Simulation summary

At the HSE06 level, SrCaPb [Pnma] shows a calculated electronic band gap of 0.6 eV.
At the r²SCAN level, Li7Fe4S8 [Cm] shows a theoretical density of 2.52 g/cm³, an E_compound − E_competing phases of 66 meV/atom and a cohesive energy Ec of 3.83 eV/atom.